Computed values

| crystal | symmetry | case | method | remark | spin magnetic moment in the +6 charge state [μB] |
|---|---|---|---|---|---|
| monoclinic hafnium dioxide | P21/c | nitrogen–copper defect pair (N_O–Cu_i) | HSE06 hybrid DFT | the host may rearrange around N_O–Cu_i(+6); N_O–Cu_i(+6) may not be converged; another spin is within 0.1 eV | 2 |